1. Zr3TaN4 (space group Pm-3m): r2SCAN formation energy -1.68 eV per atom
2. (10-11)-oriented sodium lanthanum titanate surface (space group R3): r2SCAN surface energy 1.33 J/m²
3. (110)-oriented Ni2GaSi2 surface (space group I4/mmm), no spin: r2SCAN surface energy 0.58 J/m²
4. (331)-oriented CaTeF6 surface (space group Fm-3m): r2SCAN surface energy 0.23 J/m²
5. ilmenite-type zinc metatitanate, V_{O} (q = 0) defect: HSE06 change of the net moment by a vacancy 0.00 μB
6. La2ThV2N6 (space group I4/mmm): r2SCAN net magnetic moment 0.00 μB per atom
7. Nd2GeO4 (space group C2/m): r2SCAN formation energy -2.99 eV per atom
8. olivine lithium iron arsenate, ion: Li, by: vacancy, directions: 1: a search for hops corrected in HSE06 (with a learned potential, which alone relaxed some or all structures) migration barrier for Li by vacancies along the easiest path, by HSE06 0.17 eV